Computed values

GGA-PBEsol predicts that Mn GB diffusion in fcc Cu (along the Σ7 (321)[-111] symmetric tilt GB) (remark: the same calculation in r2SCAN missed its lab check) has an E_m of the Mn–vacancy complex on Cu sites, ∥ [-111] of 1.05 eV, an E_m of the Mn–vacancy complex on Cu sites, ∥ [1-45] of 1.05 eV, an E_m of the Mn interstitial/interstitialcy along [-111] of 1.18 eV and an E_m of the Mn interstitial/interstitialcy along [1-45] of 1.18 eV.
r²SCAN predicts that Mn diffusion along the coincidence interface of Cu(001) with TiN(001) (matched at 13:9 surface cells, rotated by 33.7°, TiN strained by 1.5% and 1.5%) (remark: this method missed its lab check; an idealized interface; may depend on the cell's width) has an E_m of the Mn–vacancy complex on Cu sites, ∥ [110] of 1.25 eV, an E_m of the Mn–vacancy complex on Cu sites, ∥ [-110] of 1.25 eV, an E_m of the Mn interstitial/interstitialcy along [110] of 1.58 eV and an E_m of the Mn interstitial/interstitialcy along [-110] of 1.58 eV.